Simulation summary

| Crystal | Case | Functional | Remark | Result |
|---|---|---|---|---|
| amorphous SiO2 with 4.1 OH per nm² | HfCl4 adsorbed on a full inhibitor layer of dichlorodimethylsilane (bound by SiMe2Cl2 + H* → SiC2H6Cl* + HCl; 2.8 per nm²), 1.45 nm² cell | transition-state theory on HSE06-D3(BJ)//r2SCAN+rVV10 | not checked against measurements; one patch of a glass that a learned potential made; the slab has a lower form; with estimated vibrations | log10 of the first-order rate constant for molecular desorption in s⁻¹ at 150 °C 10.2; log10 of the first-order rate constant for molecular desorption in s⁻¹ at 250 °C 11.6; log10 of the first-order rate constant for molecular desorption in s⁻¹ at 350 °C 12.6 |
| InGaZnO4 with an amorphous structure | Zn atom (bonded to 5 O; 2.81 Å from the defect) at an O vacancy holding two H (charge 0; as two H on metals; the missing O was bonded to 3 In and 1 Zn; nearest metals Zn at 1.9 Å, In at 2.2 Å, In at 2.2 Å, In at 2.3 Å and Zn at 3.0 Å) | HSE06 on r2SCAN geometries | such values missed their lab check; a learned potential made the glass | ⁶⁷Zn quadrupole coupling C_Q (eQV_zz/h) 23.7 MHz |